r²SCAN+rVV10 run on 3-layer stack of α-In2Se3-type Ga2Se3 (fourfold side up) in AcBbA BaCcB CbAaC stacking, anion positions in capital letters, lowest atomic plane first (remark: rough, as the gap is nearly or fully closed) finished: distance between neighboring atomic planes at the interface of layers 1 and 2 from the bottom = 3.267 Å, distance between neighboring atomic planes at the interface of layers 2 and 3 from the bottom = 3.268 Å
rev-vdW-DF2 run on 6-layer WS2 multilayer stacked AbA BcB CaC AbA CaC AbA from the bottom up, anion positions in capital letters, lowest atomic plane first (remark: not checked against measurements) finished: distance between neighboring atomic planes at the interface of layers 1 and 2 from the bottom = 3.051 Å, distance between neighboring atomic planes at the interface of layers 2 and 3 from the bottom = 3.051 Å, distance between neighboring atomic planes at the interface of layers 3 and 4 from the bottom = 3.050 Å, distance between neighboring atomic planes at the interface of layers 4 and 5 from the bottom = 3.051 Å, distance between neighboring atomic planes at the interface of layers 5 and 6 from the bottom = 3.052 Å
r²SCAN+rVV10 run on 4-layer GaS with AbbA BccB CbbC BaaB stacking, anion positions in capital letters, lowest atomic plane first finished: distance between neighboring atomic planes at the interface of layers 1 and 2 from the bottom = 3.184 Å, distance between neighboring atomic planes at the interface of layers 2 and 3 from the bottom = 3.202 Å, distance between neighboring atomic planes at the interface of layers 3 and 4 from the bottom = 3.185 Å